{"formula": "AlCl3 on GaN(10-10) with full OH coverage of the top Ga atoms and full H coverage of the top N atoms (one per atom)", "case": "non-dissociative adsorption, θ = 1.01 nm⁻²", "xc": "RPBE-D3//r²SCAN+rVV10", "remark": "not checked against measurements; at best metastable, as a reacted form is lower in r2SCAN+rVV10", "adsorption energy referenced to half a gas-phase Al2Cl6 molecule [eV]": -1.46}